Computed values

TiN(111) with a full monolayer of O at the next-layer N lattice sites and 1/3 ML H bonded to O, bis(cyclopentadienyl)cobalt adsorbed, 0.93 nm² supercell; r²SCAN+rVV10; closest Co···H contact, Co of the molecule to H of the surface 2.75 Å; net Bader charge on the adsorbed molecule 0.21 e